Computed values

wurtzite-derived CdGeN<sub>2</sub>, (010) face, terminated by N over CdGe, from the bulk band edges / DFT-r2SCAN / electron affinity (EA) 4.69 eV
scheelite-type ScVO<sub>4</sub>, (101) face, terminated by ScO over O / DFT-r2SCAN / mean in-plane tensile surface stress 0.1 N/m
rock salt YTe (Fm-3m), (110) face, terminated by YTe over YTe / r²SCAN+rVV10 / mean in-plane tensile surface stress 0.9 N/m
MgCd<sub>2</sub>ZnSe<sub>4</sub> (I-4), Al at the Zn position, in the growth regime where the defect forms most readily / r²SCAN+rVV10 with HSE06 band edges / formation energy in the +1 charge state with the Fermi level at the valence band maximum -1.68 eV / formation energy in the 0 charge state with the Fermi level at the valence band maximum 0.53 eV